Calculated properties

| formula | symmetry | case | method | remark | result |
|---|---|---|---|---|---|
| Cu2GeO3 | Cc | n-type carriers | HSE06 with spin–orbit coupling | - | thermopower at 600 K for a doping level of 1e+18 cm⁻³ -508 μV K⁻¹; thermopower at 600 K for a doping level of 1e+19 cm⁻³ -312 μV K⁻¹; thermopower at 600 K for a doping level of 1e+20 cm⁻³ -135 μV K⁻¹ |
| LiLaGe2 | Pnma | electrons | HSE06 with spin–orbit coupling | - | thermopower at 600 K for a doping level of 1e+18 cm⁻³ 6 μV K⁻¹; thermopower at 600 K for a doping level of 1e+19 cm⁻³ 6 μV K⁻¹; thermopower at 600 K for a doping level of 1e+20 cm⁻³ 5 μV K⁻¹; thermopower at 600 K for a doping level of 1e+21 cm⁻³ -5 μV K⁻¹ |
| Ag6GeO8S | I41/amd | n-type carriers | r2SCAN with spin–orbit coupling | The undoped crystal's own electrons and holes change the coefficient by 10 μV/K or more up to 10¹⁹ per cm³ at 300 K, up to 10²⁰ at 600 K and up to 10²⁰ at 900 K, and the second set's often at heavier doping and lower temperature too. Those values hang on the gap, and on giving electrons and holes the same relaxation time. r2SCAN usually makes a gap too narrow. HSE06 gives these bands a gap of 0.78 eV | thermopower at 600 K for a doping level of 1e+18 cm⁻³ -58 μV K⁻¹; thermopower at 600 K for a doping level of 1e+19 cm⁻³ -67 μV K⁻¹; thermopower at 600 K for a doping level of 1e+20 cm⁻³ -108 μV K⁻¹; thermopower at 600 K for a doping level of 1e+21 cm⁻³ -44 μV K⁻¹ |
| YGa2BO6 | C2/c | electrons | r2SCAN with spin–orbit coupling | - | thermopower at 600 K for a doping level of 1e+18 cm⁻³ -487 μV K⁻¹; thermopower at 600 K for a doping level of 1e+19 cm⁻³ -291 μV K⁻¹; thermopower at 600 K for a doping level of 1e+20 cm⁻³ -120 μV K⁻¹ |